Simulation summary

When Ba8Bi2O11 (Cm) is calculated with r2SCAN, the bulk modulus is 59 GPa.